First-principles data

According to r2SCAN, SrMgCd2O4 (Pmn21) has a hydrostatic piezoelectric strain constant of 9.0 pC/N, a minimum principal piezoelectric strain coefficient for a field along the polar axis of -28.6 pC/N, a maximum shear piezoelectric coefficient of 63.6 pC/N and a largest squared coupling factor of the thickness-shear mode of 43.6 %.
According to r2SCAN, β-B₂O₃ has a hydrostatic piezoelectric strain constant of 0.4 pC/N, a minimum principal piezoelectric strain coefficient for a field along the polar axis of -1.6 pC/N, a maximum shear piezoelectric coefficient of 4.3 pC/N and a largest squared coupling factor of the thickness-shear mode of 5.8 %.
At the r2SCAN level, Zn₂SiO₄ (I4̄2d) shows a hydrostatic piezoelectric strain constant of 0.0 pC/N, a maximum shear piezoelectric coefficient of 12.2 pC/N and a largest squared coupling factor of the thickness-shear mode of 1.7 %.
At the r2SCAN level, Na4ZnO3 (Cc) shows a hydrostatic piezoelectric strain constant of 5.3 pC/N, a maximum shear piezoelectric coefficient of 24.9 pC/N and a largest squared coupling factor of the thickness-shear mode of 8.2 %.